Calculated properties

Compound, Space group, System, Functional, Calculated band gap [eV], lab value
uranium arsenide UAs2, "Pnma, No. 62", "(010) surface plane, 7.6 Å film", r²SCAN, 0.00, "bulk UAs2 (P4/nmm): band gap 0 eV (a metal, no gap)"
rhodium tungsten oxide Rh2WO6, "P4_2/mnm, No. 136", "(001) surface plane, 18.0 Å film", HSE06, 0.72, -
Pd-Au compound PdAu6, "P4/mmm, No. 123", -, GGA-PBEsol, 0.00, -
gold tin antimonide Au3Sn2Sb, "C2/c, No. 15", "(001) surface plane, 9.5 Å film", HSE06, 0.00, -
nickel zinc silicide Ni8ZnSi2, "Immm, No. 71", "(010) surface plane, 9.3 Å film", GGA-PBEsol, 0.00, -
La-Ni-Ga compound LaNiGa3, "I-4m2, No. 119", "(100) surface plane, 8.4 Å film", HISS+SOC, 0.00, -
sodium actinium lead selenide NaAcPb2Se4, "I-4m2, No. 119", -, r²SCAN, 1.38, -
W-Cu-Al compound WCuAl, "P3_112, No. 151", "(11-20) surface plane, 8.8 Å film", r²SCAN, 0.00, -
NbS2F2, "P-1, No. 2", -, HSE06+D3, 2.80, -
Rh2ZnGe, Fm-3m, "(110) surface, 10.6 Å film", optB86b-vdW, 0.00, -
CeCoGeH, "P4/nmm, No. 129", "(100) surface plane, 9.9 Å film", GGA-PBEsol, 0.00, -
Y-Nb-Sn compound YNbSn, "P4/nmm, No. 129", -, HISS, 0.00, -